Compound	Space group	Case	Method	Typical Ag–Ag NN distance [Å]	Typical separation of Ag from its nearest Ir neighbour [Å]	Typical Ir–Ir NN distance [Å]
Ir	Fm-3m	randomly placed Ag atoms on Ir sites, 12.0 per 100 lattice sites	DFT-PBEsol	2.71	2.73	2.66